According to LDA, hexagonal La2PtPdP2 [P-6m2] (-2% isotropic strain within the (0001) plane) has a V/N of 19.8 Å³ per atom.
According to TM, rhombohedral Li3NbS3Te [R3m] (-1% isotropic strain within the (0001) plane) (remark: doubtful: the cell isn't fully relaxed) has a strain energy of -0.656 meV/atom and a half-trace of the in-plane stress tensor (compression negative) of -0.221 GPa.
At the LDA level, TaVCrRu [P4mm] shows a near-Fermi-level density of states (DOS, window half-width ≈ 0.2 eV) of 0.490 states/eV per atom and an average vF of 3.331 10⁵ m/s.
At the HSE06 level, Hg3ZnS3Te [R3m] shows a ρ_calc of 6.975 g/cm3, a mean NN distance of 2.468 angstrom, a lattice parameter a of 8.380 angstrom, a unit cell dimension c of 10.46 angstrom and a mean Hg-site bond distance (CN = 4) of 2.639 angstrom.